DFT results

When Cl on the O site in Ba$_2$Si$_3$O$_8$ (P2$_1$/c, no. 14) (site 4e at 0.23 0.23 0.48, in the growth that favours it most) is calculated with r2SCAN with HSE06 band edges, the defect formation enthalpy with the Fermi energy at midgap is 0.98 eV.
We ran DFT-r2SCAN on PuAuAs$_2$ (P4/nmm, no. 129) and found that its Pu 6d PDOS at E$_F$ (states/eV/Pu atom) is 0.077, its Pu 5f PDOS at E$_F$ (states/eV/Pu atom) is 0.79, its Au 5d PDOS at E$_F$ (states/eV/Au atom) is 0.019, its As 4s PDOS at E$_F$ (states/eV/As atom) is 0.013 and its As 4p PDOS at E$_F$ (states/eV/As atom) is 0.14.
When HgNp(PO$_4$)$_2$ (C2/m, no. 12) is calculated with r2SCAN+U, the principal EFG component V$_{zz}$ at the Hg site is -58.0 ×10²¹ V/m², the electric field gradient asymmetry η at the mercury nucleus is 0.04, the magnitude of C$_Q$(Hg) is 543 MHz and the highest-frequency Hg NQR line is 271 MHz.
When Y$_2$MnPt$_3$Si$_4$ (P-4m2, no. 115) is calculated with DFT-r2SCAN, the T$_N$ is 378 K, the mean-field ordering temperature is 578 K, the T$_{CW}$ is -142 K, the spin-wave velocity v$_{sw}$ (maximum) is 47 km/s and the smallest spin wave velocity is 25 km/s.